Crystal & Space group & Case & Theory & Remark & Spin-spin dipolar zero-field splitting parameter D [MHz] & Spin-spin ZFS parameter abs(E_SS) [MHz] \\
\hline
4H-silicon carbide & P63mc & aluminum–aluminum complex (Al_Si–Al_Si), 4H polytype, charge 0, spin 1, on the quasi-cubic site of Si and the quasi-cubic site of Si, about Cs symmetry & HSE06 & such values missed their lab check; the ground state is unsure; probably depends on the cell's size; not corrected for spin contamination; values under 150 MHz may be the supercell's & 1472 & 127 \\
bixbyite yttria & - & nitrogen–calcium complex (N_O–Ca_Y), charge +2, spin 1, on the Y site with 6 O at a mean 2.28 Å, about C1 symmetry & DD-PBE0 on HSE06 geometries & such values missed their lab check; not corrected for spin contamination & 37918 & 266 \\